{"compound": "trigonal MnFe₂Co", "space_group": "P3m1, #156", "system": "(11-20) facet, film thickness 4.9 Å", "method": "PBE", "remark": "doubtful: it includes the strain energy of another functional's geometry", "surface energy σ [J/m^2]": 3.96}
{"compound": "PtAl", "space_group": "P4/mmm", "system": "(101) surface, 12.8 Å film", "method": "MEAM (force field)", "remark": "doubtful", "surface energy σ [J/m^2]": 1.85}